First-principles data

At the PBEsol level, LaYO<sub>3</sub> (lanthanum yttrium oxide) [P3m1] shows a formation energy of -3.6 eV/atom. According to PBEsol, RuPdNi<sub>2</sub>Ge<sub>4</sub> [Pm] (biaxial ε<sub>∥</sub> = -2.25%, (001) plane) has a longest distance from Ni to its first shell of neighbours of 2.635 Å and a strain normal to the (001) plane of 2.579 %. As measured, unstrained GaN (cubic, F-43m) has a band gap of 3.3 eV. According to HSE06@PBE, zinc-blende gallium nitride [F-43m] (biaxial ε<sub>∥</sub> = +3%, (001) plane) has a calculated smallest direct gap of 2.639 eV. At the PBE level, SiGe [Cm] (biaxial ε<sub>∥</sub> = -1.6%, (010) plane) shows a longest distance from Si to its first shell of neighbours of 2.420 Å and a strain normal to the (010) plane of 0.779 %. At the PBE+U level, Na<sub>2</sub>NiGe<sub>2</sub>O<sub>6</sub> [Fdd2] shows a lattice constant a of 7.659 Å, a lattice constant b of 21.69 Å and a lattice constant c of 7.433 Å. At the HSE06 level, Sn<sub>2</sub>GeSi [P3m1] shows a calculated band gap of 0.3 eV. According to PBEsol+D3(BJ), H<sub>12</sub>CuSnN<sub>2</sub>O<sub>6</sub> [P-1] (+3% biaxial strain parallel to (100), zero out-of-plane strain) has a net magnetic moment of 0.0 μB/atom. According to LDA, Y<sub>7</sub>AlN<sub>8</sub> [Cm] (remark: doubtful: it includes the strain energy of another functional's geometry) has a formation energy of -1.9 eV/atom. According to PBE, HfGeO<sub>4</sub> (hafnium germanate) [P-4m2] (remark: without LO-TO splitting) has a highest zone-center phonon frequency of 708 cm-1. According to PBEsol, TiTaN<sub>2</sub> [P3m1] has a density of states within about 0.2 eV of the Fermi level of 0.703 states/eV per atom and a mean Fermi velocity of 2.791 10⁵ m/s. According to PBE, CdI2-type silicon disulfide (remark: doubtful: it includes the strain energy of another functional's geometry) has an energy relative to the Ibam structure of 113.4 meV/atom. At the SevenNet-0 (machine-learned potential) level, CuZnSn<sub>2</sub>O<sub>6</sub> [R3] shows an elastic constant C11 of 224.5 GPa, an elastic constant C12 of 150.8 GPa, an elastic constant C13 of 99.58 GPa, an elastic constant C33 of 180.0 GPa and an elastic constant C44 of -19.68 GPa.